* Pca2_1 HfO2 (100) slab in vacuum (2 cation layers), polar along c, both faces bare: r2SCAN+rVV10 (remark: not checked against measurements; the film left that phase as it relaxed, and what it became depends on the search) mean bond length in cation layer 1 (counted from the surface, mean of both faces) 2.014 Å
* Pca2_1 ZrO2 (110) slab in vacuum (8 cation layers), polar c axis, 3 O replaced with F (2 F per O) on each face of a 37 Å² surface cell: r2SCAN+rVV10 (remark: not checked against measurements; it may have no barrier to the lower form; only metastable) mean bond length in cation layer 1 (counted from the face with the higher vacuum level) 2.067 Å, mean bond length in cation layer 2 (counted from the face with the higher vacuum level) 2.137 Å, mean bond length in cation layer 3 (counted from the face with the higher vacuum level) 2.161 Å, mean bond length in cation layer 4 (counted from the face with the higher vacuum level) 2.131 Å, mean bond length in cation layer 5 (counted from the face with the higher vacuum level) 2.136 Å, mean bond length in cation layer 6 (counted from the face with the higher vacuum level) 2.149 Å
* a free-standing (100) film of 6 cation layers cut from β (C2/m) Ga2O3, indexed on a 12.2 × 3.0 × 5.8 Å cell, 2×1 cell, with 2 HCl taken up on each face per 35 Å² cell: r2SCAN+rVV10 (remark: not checked against measurements) mean bond length in cation layer 1 (counted from the surface, mean of both faces) 1.955 Å, mean bond length in cation layer 2 (counted from the surface, mean of both faces) 1.931 Å, mean bond length in cation layer 3 (counted from the surface, mean of both faces) 1.929 Å
* substrate-free film with 2 layers of cations cut parallel to (001) from a theta-phase Al2O3 crystal (C2/m), indexing cell: 11.8 × 2.9 × 5.6 Å, adsorbates: none: r2SCAN+rVV10 (remark: not checked against measurements; the film left that phase as it relaxed, and what it became depends on the search) mean bond length in cation layer 1 (counted from the surface, mean of both faces) 1.776 Å